First-principles data

Formula, Symmetry, System, Theory, Remark, Result, lab value
monoclinic SrBiO3, -, -, r²SCAN, -, formation energy -2.00 eV/atom, -
In3Te4, R-3m, "scheme: MBD-FI, parts: layers", HSE06+TS, -, exfoliation energy in HSE06+TS 19.5 meV/Å², -
cobalt niobate (CoNb2O6), "P42/mnm, No. 136", -, HSE06, -, calculated band gap 3.22 eV, -
GaAlTe2, "P-6m2, No. 187", -, r2SCAN+rVV10, no self-trapped carrier was found, hole self-trapping energy 0.00 eV, -
BaPd2Sb2, "I4/mmm, No. 139", (116) facet, r2SCAN+rVV10, -, work function 3.65 eV, -
Y2Fe2Ga2C, "C2/m, No. 12", -, r²SCAN, -, density 6.21 g/cm³; energy above competing phases 21 meV/atom; cohesive energy 4.87 eV/atom; states at Fermi level 0.56 per eV per atom, -
CePa2O7, "R-3m, No. 166", (01-15) facet, r²SCAN, -, surface energy 1.00 J/m2, -
ZrIr7N16, "P1, No. 1", -, r²SCAN, -, shear modulus 157 GPa; Young's modulus 407 GPa, -
Y7Zr8VN16, "P-1, No. 2", -, r²SCAN, -, largest atomic moment 1.98 μB; magnetisation 0.00 T; size of the spin polarisation at Fermi level 0.00 %; lead of parallel spins over the best other order -17.3 meV per magnetic atom, -
SrHfAs2, "R-3m, No. 166", -, r²SCAN, -, calculated band gap 0.00 eV, -
Ca11Fe2N10, Cm, -, r²SCAN, the magnetic order is undecided, net magnetic moment 0.00 μB/atom, -
MoZn3, Pm-3m, -, r²SCAN, -, volume 14.0 Å³/atom, -
La2Ni2Cu, Immm, -, r2SCAN+rVV10, -, volume 19.2 Å³/atom, -
Al3Ti9N6H, "P-31m, No. 162", no spin, r²SCAN, -, volume 11.3 Å³/atom, -
KNa3Al4Se6, "C2/m, No. 12", (131) facet, r2SCAN+rVV10, -, ionization energy 4.53 eV, -
WO3, P21/c, -, r²SCAN, -, bulk modulus 47 GPa, -
HfZr3O8, "P-1, No. 2", -, DD-r2SCANH with spin-orbit coupling, -, calculated band gap 6.05 eV, -
YGa28Al3O48, "P1, No. 1", -, r2SCANh, -, calculated band gap 4.18 eV, -
In4Se5S, "C2/m, No. 12", -, r2SCAN+rVV10, -, bulk modulus 49 GPa, -
RaHfO3, "Pm-3m, No. 221", (210) facet, r²SCAN, -, surface energy 1.46 J/m2, -
sodium metaphosphate (NaPO3), "P-1, No. 2", -, r²SCAN, -, formation energy -2.40 eV/atom, NaPO3 (Pnma): formation enthalpy -2.52 eV/atom (298 K)
Mg2GaAsN4, "Pmn21, No. 31", (230) facet, r²SCAN, -, surface energy 1.52 J/m2, -
TiVB4, "P6/mmm, No. 191", -, r²SCAN, -, formation energy -0.94 eV/atom, -
LaOs2Si2, I4/mmm, -, r²SCAN, -, formation energy -0.76 eV/atom, -
ZnAlSbTe, Pmn21, -, r2SCAN+rVV10, -, static permittivity that screens a point charge 11.1, -
La2Pd2O7, "Fd-3m, No. 227", -, r²SCAN, -, density 6.90 g/cm³; energy above competing phases -33 meV/atom; cohesive energy 5.29 eV/atom, -
Mn5O8, C2/m, (31-1) surface, r²SCAN, -, surface energy 0.96 J/m2, -
HfMoSi, Pnma, (102) surface, r²SCAN, -, surface energy 2.71 J/m2, -
Sr8Cr7O28(SO4), P1, -, an optimally tuned hybrid with spin-orbit coupling, -, calculated band gap 5.83 eV, -
AgCuHgSnS4, "I-4, No. 82", -, HSE06, -, calculated least direct gap 0.74 eV; calculated band gap with spin-orbit coupling 0.72 eV, -
ScAgIn, "P-62m, No. 189", (21-31) facet, r²SCAN, -, surface energy 1.16 J/m2, -
Ti5Rh6Ge, "P2/m, No. 10", -, revTPSS, -, volume 14.3 Å³/atom, -